crystal & space group & case & method & remark & specific surface energy [J m-2] \\
\hline
Sc$_3$Sb$_2$S(10$\bar{1}$2) slab & P$\bar{3}$m1 & - & r2SCAN+rVV10 & - & 0.69 \\
Bi$_2$O$_3$(110) slab & Iba2 & - & r2SCAN+rVV10 & - & 0.37 \\
Si$_2$BP(213) slab & I$\bar{4}$2d & - & DFT-r2SCAN & may be polar & 1.85 \\
Pt$_5$Al$_2$O$_4$(0001) slab & R3m & - & DFT-r2SCAN & - & 1.27 \\
LuCuZnAs2 & P2/m & (001) surface & DFT-r2SCAN & - & 0.54 \\
Ag$_3$Pb$_2$Si$_3$P$_6$(110) slab & I$\bar{4}$3m & - & r2SCAN+rVV10 & may be polar & 0.98 \\
SnSe(11$\bar{2}$6) slab & R3m & - & r2SCAN+rVV10 & - & 0.37 \\
ordered Mg$_{0.875}$Zn$_{0.125}$O(210) slab & Fm$\bar{3}$m & - & DFT-r2SCAN & - & 1.76 \\
AgSn2Sb3 & Cc & (001) surface & r2SCAN+rVV10 & - & 0.54 \\
MgHfTeO$_6$(10$\bar{1}$2) slab & P312 & - & DFT-r2SCAN & may be polar & 1.67 \\
TlHg$_2$Cl$_5$(110) slab & P2$_1$/m & - & r2SCAN+rVV10 & perhaps lowered by a distortion & 0.19 \\
K$_2$Hf$_3$O$_6$(O$_2$) & P2$_1$/m & (001) slab & DFT-r2SCAN & - & 0.28 \\